{"formula": "Cl at the coherent interface of Ir(111) with Ru(0001)", "case": "one solute atom per 0.77 nm², matched at 1:1 surface cells, rotated by 0°, Ru strained by 0.5% and 0.5%", "xc": "DFT-r2SCAN", "remark": "not checked against measurements; an idealized interface, with no sites tried inside the Ru; the conductor would break within itself first", "ΔE_seg at the Ru fracture surface, referenced to the substitutional solute in bulk Ir (< 0 favors segregation) [eV]": -7.07}
{"formula": "gaseous BCl3(NHMe2)", "case": "name: trichloro(dimethylamine)boron", "xc": "PBE0-D3(BJ)//ωB97X-D3(BJ)", "remark": "not checked against measurements; the ion is at best metastable", "anion VDE (anion is a weakly bound complex of fragments) [eV]": 2.03}
{"formula": "native copper oxide modeled as Cu2O(100) with 5.6 bridging OH nm⁻²", "case": "reaction Hacac → acac* + H* (by O-H scission; Hacac = acetylacetone (enol)), 1.43 nm² of surface per supercell", "xc": "r²SCAN+rVV10", "remark": "not checked against measurements", "adsorbed-product state energy with respect to the isolated reactants (with annealing of the surface) [eV]": -1.00}
{"formula": "bare TiN(100) versus amorphous SiO2 with 4.1 OH per nm²", "case": "initial uptake of RuO4 after the inhibitor butanethiol (100 Pa; a full layer wherever it stays), precursor at 10 Pa", "xc": "transition-state theory on rev-vdW-DF2//r²SCAN+rVV10 (no better than guessing on published processes)", "remark": "this method missed its lab check on sticking probabilities; first steps on ideal surfaces, not a film's selectivity; one patch of a glass that a learned potential made; the limits are for a further step that takes 1 s or no time; the slab has a lower form; this approach missed its lab check on selectivity; uptake on TiN(100) is rough", "log₁₀ of uptake rate on TiN(100) over SiO2 (lower limit, 150 °C)": -2.7, "log₁₀ of uptake rate on TiN(100) over SiO2 (lower limit, 250 °C)": -2.0, "log₁₀ of uptake rate on TiN(100) over SiO2 (lower limit, 350 °C)": -1.6, "upper limit of log10 of the uptake rate on TiN(100) over that on SiO2 at 150 °C": 9.8, "upper limit of log10 of the uptake rate on TiN(100) over that on SiO2 at 250 °C": 10.3, "upper limit of log10 of the uptake rate on TiN(100) over that on SiO2 at 350 °C": 10.7}